At the PBEsol+DMFT at 600 K with a fixed double counting level, tetragonal Fe₂RhP (I4̄, tetragonal) (double counting: fixed, kelvin: 600) shows a magnetic ions' share of the states at the poorer edge of the gap by DMFT, taken as 0 if there is no gap or a wide band sets it of 0.0 %.
At the r2SCAN+rVV10 level, trigonal FeRh₂O₅H (P3̄m1, trigonal) shows a volume of 9.9 Å³ per atom.
According to PBE, orthorhombic TlFeF₄ (Ama2, orthorhombic) has a formation energy of -2.08 eV per atom.
According to HSE06, orthorhombic Ge₂H₆BrCl (Pmc2₁, orthorhombic) has a calculated least direct gap of 5.57 eV.